Br adsorbed on clean Si(100)-p(2×2) with tilted dimers, 5.1 atoms/nm², surface unit cell of 1.18 nm²
functional: r2SCAN+rVV10
remark: from a provisional projection
⟨ICOHP⟩ of intact Si–Si back bonds, before modification, surface Si sites taking up 1 added Br: -5.59 eV
mean ICOHP of remaining silicon–silicon back bonds after the modification at surface Si attached to 1 added Br: -5.27 eV